Simulation summary

* Au5Ag (space group P4/mmm), platinum replacing silver, 1 out of 4: AM05 N(E) within ~0.4 eV of EF 0.308 states/eV per atom
* Rh6Al6SiGe2 (space group R-3): PBEsol longitudinal wave velocity of the polycrystalline aggregate 6.252 km/s, transverse wave speed cT in a polycrystalline solid 3.278 km/s, elastic Debye temperature θD 442.1 K
* ZrTiTa2Si8 (space group C2), V substituting for Ta, 1 in 6: PBEsol N(E) within ~0.4 eV of EF 0.434 states/eV per atom
* BaIrPdO6 (space group P312): r2SCAN (remark: doubtful: it includes the strain energy of another functional's geometry) formation energy -1.27 eV per atom
* Mo12PtGe3 (space group Pmmm), gallium replacing germanium (site 2 of 2), 1 out of 6: PBEsol substitution energy E_sub 0.03 eV
* YAP (yttrium orthoaluminate), barium replacing yttrium, 1 out of 8: TASK theoretical largest gap near EF 6.507 eV, theoretical energy of the lowest unoccupied state relative to the highest occupied state 0.000 eV
* Sc2GaAl3N6 (space group P3m1), neutral scandium vacancy (site 1 of 2), supercell of 48 atoms: r2SCAN+D3(BJ)-ATM (remark: doubtful: the moment doesn't fit the electron count, so bands are partly filled on this k-mesh) theoretical largest gap near EF 1.477 eV, theoretical energy of the lowest unoccupied state relative to the highest occupied state 0.000 eV
* NbNi2 (space group I4/mmm): MACE-MPA-0 (machine-learned potential) formation energy -0.26 eV per atom
* CrFeCo2 (space group I-4m2), (100) surface, 3.5 Å film: LDA (remark: doubtful: it includes the strain energy of another functional's geometry) surface energy 4.09 J/m^2
* Au3Sn2Bi2 (space group C2/m): PBEsol formation energy -0.11 eV per atom
* BaRhTeO6 (space group P312): r2SCAN N(E) within ~0.2 eV of EF 0.508 states/eV per atom, spin polarisation near the Fermi level -99.86 %, highest spin moment of any atom 0.536 μ_B
* In4NP3 (space group P3m1), (11-20) surface plane, thickness t = 6.0 Å: HISS theoretical direct band gap 2.053 eV